Computed values

At the PBEsol on rescaled r2SCAN geometries level, a freestanding (111) thin film (t = 1.18 nm) of cubic Mo (molybdenum) (Im-3m, #229) (13 atomic planes, ordered array of 5.8 H adatoms per nm² on the upper surface) (remark: this method missed its lab check on elements' work functions) shows an average work function of the top and bottom surfaces of 4.10 eV.
According to rev-vdW-DF2, atomic B adlayer on Rh(100) (cell cross-section 1.16 nm^2) has an electron work function at a surface coverage of 7.7 nm⁻² of 5.72 eV and a mean Bader partial charge summed over each adsorbate, at 7.7 adsorbates per square nanometer of 0.22 e.
At the rev-vdW-DF2//r2SCAN+rVV10 level, initially clean NiSi(010) (Pnma setting, b the shortest axis) after adsorption of 7.1 O/nm² (1.13 nm^2 surface supercell) (remark: a rebuilt layer, which a real surface needn't reach; the starting surface has a lower form) shows a φ of 5.57 eV and a ΔΦ relative to the unmodified surface of 0.70 eV.
According to RPBE on rescaled r2SCAN geometries, a freestanding (111) thin film (t = 3.11 nm) of cubic Ir (iridium) (Fm-3m, #225) (14 atomic planes, ordered array of 7.8 N adatoms per nm² on the upper surface) (remark: this method missed its lab check on elements' work functions) has an average work function of the top and bottom surfaces of 5.68 eV.